When Ni2Pt2Zn3 (C2/m) is calculated with r2SCAN, the per-atom electron population of the occupied Ni(3d) states is 9.0, the normalized first moment of the occupied Ni 3d projected density of states about E_F is -1.53 eV, the per-atom electron population of the occupied Pt(5d) states is 9.3, the normalized first moment of the occupied Pt 5d projected density of states about E_F is -3.55 eV, the per-atom electron population of the occupied Zn(3d) states is 10 and the normalized first moment of the occupied Zn 3d projected density of states about E_F is -7.50 eV.